Calculated properties

* Al₂MoTi₃ (P3̄m1), -1.5% axial strain in the [0001] direction: EAM (force field) strain energy 1.984 meV per atom, stress along the uniaxial loading direction (positive for tension) -2.404 GPa
* Fe3Co4Si (Cmmm): r2SCAN DOS near E_F (about ±0.4 eV) 0.399 states/eV per atom, spin polarisation of the electronic states near the Fermi level -29.40 %, max. atomic spin moment m_s 3.076 μB, energy difference ΔE with respect to the P4/mmm ordered configuration 24.69 meV per atom
* Sn₃Si₂ (R3̄m), at 2 gigapascals: r2SCAN DOS near E_F (about ±0.2 eV) 0.030 states/eV per atom
* Pd₂TiZrSi₂ (R3m), under biaxial strain of +2.4% in the (112̄0) plane, other dimensions fixed: r2SCAN+rVV10 computed E_g (direct) 1.288 eV
* Sn₃SeTe₂ (P3̄m1), +1% axial strain in the [0001] direction: r2SCAN atomic volume 30.7 Å^3/atom
* Co₈Pt (I4/mmm): PET-OMat-S (machine-learned potential) elastic stiffness coefficient c44 134.3 GPa, Poisson's ratio (Voigt–Reuss–Hill average) 0.268, longitudinal wave velocity of the polycrystalline aggregate 5.231 km s⁻¹, transverse elastic wave velocity in the polycrystal 2.947 km s⁻¹, Debye temperature Θ_D from the average sound velocity 432.8 K
* Cr₂Hf₅N₃ (R3̄m): PBEsol atomic volume 14.0 Å^3/atom
* Nb₄O₅ (I4/m): r2SCAN DOS near E_F (about ±0.2 eV) 0.344 states/eV per atom
* C₁₂H₂₄N₂Se₂ (P1̄): r2SCAN+D3(BJ)-ATM+SOC formation energy per atom -0.16 eV/atom
* BiZrSr₂O₆ (P2₁/c), -0.75% axial strain in the [010] direction: r2SCAN DOS near E_F (about ±0.4 eV) 0.204 states/eV per atom, strain energy 0.483 meV per atom, stress along the uniaxial loading direction (positive for tension) -1.254 GPa
* ReWMoVSe₈ (Pmm2): vdW-DF formation energy per atom -0.43 eV/atom
* NiBa₃O₄ (R3̄c), -1% axial strain in the [0001] direction: HSE06 max. atomic spin moment m_s 1.484 μB